First-principles data

Calculations on TaNi4Ga3 (R-3m) with DFT-r2SCAN yield a volume of 12.6 Å3/atom.

With r2SCAN+U+rVV10, we obtain for chromium(III) oxide chloride (Pmmn) a conduction-band effective mass along b of 1.2 m_e, an electron effective mass along a of 1.7 m_e and an electron effective mass along c of 7.9 m_e.

Calculations on Pd3In (Pmmn) with DFT-r2SCAN yield an average Bader charge of Pd of -0.28 e and an average Bader charge of In of 0.83 e.

With DFT-HSE06, we obtain for Pb2OsO5(OH) (Cm) a calculated band-gap energy of 1.28 eV.